Computed values

Task: estimate the PBEsol+DMFT result for monoclinic Nb2VSe4 [C2/m, monoclinic] (remark: not the ground state).
Answer: highest long-lived on-site d-electron moment in the paramagnetic (PM) phase 2.589 Bohr magnetons and largest instantaneous d-electron local moment 2.854 Bohr magnetons

Q: What does PBEsol+DMFT give for a neutral Pt-on-vanadium antisite defect (Pt_V) in hexagonal V2FePt6 [P-62m, hexagonal] (27 atoms/cell) (remark: not the ground state)?
A: The highest long-lived on-site d-electron moment in the paramagnetic (PM) phase is 2.427 Bohr magnetons and the largest instantaneous d-electron local moment is 2.727 Bohr magnetons.

Q: What does PBEsol+DMFT give for a (101) film of NbIr (about 9 Å thick, with V for the outermost Nb)?
A: The highest long-lived on-site d-electron moment in the paramagnetic (PM) phase is 0.864 Bohr magnetons, the largest instantaneous d-electron local moment is 2.105 Bohr magnetons and the QP mass enhancement is 1.469.

Task: estimate the PBEsol+DMFT result for σ-Ni2P2O7 (remark: not the ground state).
Answer: highest long-lived on-site d-electron moment in the paramagnetic (PM) phase 1.900 Bohr magnetons and largest instantaneous d-electron local moment 1.926 Bohr magnetons

Task: estimate the PBEsol+DMFT result for Co replacing Ni (Co_Ni) (site 1 of 5) in tetragonal Ni12AgSn3 [P4/mmm, tetragonal] (8.33% Co doping).
Answer: highest long-lived on-site d-electron moment in the paramagnetic (PM) phase 1.631 Bohr magnetons and largest instantaneous d-electron local moment 1.862 Bohr magnetons

Task: estimate the PBEsol+DMFT result for La4PdPt3P2As2O4 [Fmm2].
Answer: highest long-lived on-site d-electron moment in the paramagnetic (PM) phase 0.029 Bohr magnetons, largest instantaneous d-electron local moment 0.757 Bohr magnetons and QP mass enhancement 1.004

Task: estimate the PBEsol+DMFT result for cubic TiMnIrGe [F-43m, cubic].
Answer: highest long-lived on-site d-electron moment in the paramagnetic (PM) phase 0.077 Bohr magnetons and largest instantaneous d-electron local moment 1.776 Bohr magnetons

Q: What does PBEsol+DMFT give for the (001) surface of Sc2Mo2C3 [C2/m] (5.2 Å film)?
A: The highest long-lived on-site d-electron moment in the paramagnetic (PM) phase is 0.138 Bohr magnetons, the largest instantaneous d-electron local moment is 1.751 Bohr magnetons and the QP mass enhancement is 1.065.

Task: estimate the PBEsol+DMFT result for tetragonal Ti5Se4 [I4/m, tetragonal].
Answer: highest long-lived on-site d-electron moment in the paramagnetic (PM) phase 0.233 Bohr magnetons and largest instantaneous d-electron local moment 1.650 Bohr magnetons

Q: What does PBEsol+DMFT give for Nb replacing K (Nb_K) in cubic KTaO3 (1-in-8 replacement)?
A: The highest long-lived on-site d-electron moment in the paramagnetic (PM) phase is 0.998 Bohr magnetons and the largest instantaneous d-electron local moment is 1.578 Bohr magnetons.

Task: estimate the PBEsol+DMFT result for a neutral Fe vacancy in Ba2FeNbO6 [Fm-3m] (40-atom cell) (remark: not the ground state).
Answer: highest long-lived on-site d-electron moment in the paramagnetic (PM) phase 3.904 Bohr magnetons and largest instantaneous d-electron local moment 4.042 Bohr magnetons

Q: What does PBEsol+DMFT give for a sheet of VSn4Se10 [C2/m] (2 layers) (remark: doubtful: the cells may differ in a second way, such as a distortion that only some of them made, so their differences needn't come from the stated change)?
A: The highest long-lived on-site d-electron moment in the paramagnetic (PM) phase is 0.925 Bohr magnetons and the QP mass enhancement is 1.621.

Task: estimate the PBEsol+DMFT result for the (11-20) surface of trigonal CsMnBiCl6 [P312, trigonal] (10.2-Å-thick slab).
Answer: highest long-lived on-site d-electron moment in the paramagnetic (PM) phase 4.872 Bohr magnetons and largest instantaneous d-electron local moment 4.884 Bohr magnetons

Q: What does PBEsol+DMFT give for the (001) surface of tetragonal MnGaSi [I4/mmm, tetragonal] (9.2-Å-thick slab)?
A: The highest long-lived on-site d-electron moment in the paramagnetic (PM) phase is 0.187 Bohr magnetons, the largest instantaneous d-electron local moment is 1.782 Bohr magnetons and the QP mass enhancement is 1.218.

Q: What does PBEsol+DMFT give for FeCo2Ni4 [R3m]?
A: The highest long-lived on-site d-electron moment in the paramagnetic (PM) phase is 1.792 Bohr magnetons and the largest instantaneous d-electron local moment is 2.370 Bohr magnetons.

Task: estimate the PBEsol+DMFT result for hexagonal Zr6FeAs2 [P-62m, hexagonal].
Answer: highest long-lived on-site d-electron moment in the paramagnetic (PM) phase 0.354 Bohr magnetons, largest instantaneous d-electron local moment 1.796 Bohr magnetons and QP mass enhancement 1.093

Q: What does PBEsol+DMFT give for Mg replacing Cr (Mg_Cr) in tetragonal NiCr2Te4 [I41/amd, tetragonal] (1-in-8 replacement)?
A: The highest long-lived on-site d-electron moment in the paramagnetic (PM) phase is 3.202 Bohr magnetons and the largest instantaneous d-electron local moment is 3.449 Bohr magnetons.

Task: estimate the PBEsol+DMFT result for the (110) surface of cubic TiMnRhGe [F-43m, cubic] (8.4-Å-thick slab).
Answer: highest long-lived on-site d-electron moment in the paramagnetic (PM) phase 2.836 Bohr magnetons and largest instantaneous d-electron local moment 3.163 Bohr magnetons

Q: What does PBEsol+DMFT give for Dy3PdIn5 [P-62m]?
A: The highest long-lived on-site d-electron moment in the paramagnetic (PM) phase is 0.000 Bohr magnetons, the largest instantaneous d-electron local moment is 0.745 Bohr magnetons and the QP mass enhancement is 1.001.

Task: estimate the PBEsol+DMFT result for In substituting for Mo in NbMoSi2C4 [P3m1] (1 in 4).
Answer: highest long-lived on-site d-electron moment in the paramagnetic (PM) phase 0.296 Bohr magnetons and largest instantaneous d-electron local moment 1.753 Bohr magnetons

Q: What does PBEsol+DMFT give for F replacing B (F_B) in hexagonal MnB2 [P6/mmm, hexagonal] (1-in-16 replacement)?
A: The highest long-lived on-site d-electron moment in the paramagnetic (PM) phase is 1.786 Bohr magnetons and the largest instantaneous d-electron local moment is 2.526 Bohr magnetons.

Task: estimate the PBEsol+DMFT result for the (10-10) surface of hexagonal TaWCo4 [P63mc, hexagonal] (4.0-Å-thick slab).
Answer: highest long-lived on-site d-electron moment in the paramagnetic (PM) phase 0.661 Bohr magnetons, largest instantaneous d-electron local moment 1.590 Bohr magnetons and QP mass enhancement 1.829

Q: What does PBEsol+DMFT give for rhombohedral KCrS2 [R3m, rhombohedral]?
A: The highest long-lived on-site d-electron moment in the paramagnetic (PM) phase is 3.171 Bohr magnetons and the largest instantaneous d-electron local moment is 3.369 Bohr magnetons.

Task: estimate the PBEsol+DMFT result for Cl replacing S (Cl_S) (site 3 of 3) in monoclinic Ti2Pt2S3Se5 [Pm, monoclinic] (16.7% Cl doping).
Answer: highest long-lived on-site d-electron moment in the paramagnetic (PM) phase 0.130 Bohr magnetons and largest instantaneous d-electron local moment 1.478 Bohr magnetons

Task: estimate the PBEsol+DMFT result for Fe replacing Zn (Fe_Zn) in wurtzite ZnTe (1-in-18 replacement) (remark: doubtful: the run may have ended in a false, metastable or unconverged electronic or spin state).
Answer: highest long-lived on-site d-electron moment in the paramagnetic (PM) phase 3.847 Bohr magnetons and largest instantaneous d-electron local moment 3.875 Bohr magnetons

Q: What does PBEsol+DMFT give for cubic NaTiIrSn [F-43m, cubic]?
A: The highest long-lived on-site d-electron moment in the paramagnetic (PM) phase is 0.000 Bohr magnetons and the largest instantaneous d-electron local moment is 1.622 Bohr magnetons.

Task: estimate the PBEsol+DMFT result for Hf substituting for Ti in B11 TiAg [P4/nmm] (1 in 16).
Answer: highest long-lived on-site d-electron moment in the paramagnetic (PM) phase 0.115 Bohr magnetons and largest instantaneous d-electron local moment 1.671 Bohr magnetons

Q: What does PBEsol+DMFT give for the (0001) surface of hexagonal Pd3In [P63/mmc, hexagonal] (6.8-Å-thick slab)?
A: The highest long-lived on-site d-electron moment in the paramagnetic (PM) phase is 0.022 Bohr magnetons, the largest instantaneous d-electron local moment is 0.663 Bohr magnetons and the QP mass enhancement is 1.039.

Q: What does PBEsol+DMFT give for hexagonal NbAu2 [P6/mmm, hexagonal]?
A: The highest long-lived on-site d-electron moment in the paramagnetic (PM) phase is 0.134 Bohr magnetons and the largest instantaneous d-electron local moment is 1.778 Bohr magnetons.

Task: estimate the PBEsol+DMFT result for a neutral native Se interstitial (Se_i) in cubic Y2MnSe4 [Fd-3m, cubic] (28 atoms/cell).
Answer: highest long-lived on-site d-electron moment in the paramagnetic (PM) phase 4.815 Bohr magnetons and largest instantaneous d-electron local moment 4.835 Bohr magnetons

Task: estimate the PBEsol+DMFT result for orthorhombic Rh6NiPt [Cmmm, orthorhombic].
Answer: highest long-lived on-site d-electron moment in the paramagnetic (PM) phase 0.328 Bohr magnetons, largest instantaneous d-electron local moment 1.317 Bohr magnetons and QP mass enhancement 1.387

Q: What does PBEsol+DMFT give for the (10-11) surface of hexagonal Co5Ge3 [P63/mcm, hexagonal] (5.6-Å-thick slab)?
A: The highest long-lived on-site d-electron moment in the paramagnetic (PM) phase is 1.082 Bohr magnetons, the largest instantaneous d-electron local moment is 1.657 Bohr magnetons and the QP mass enhancement is 2.364.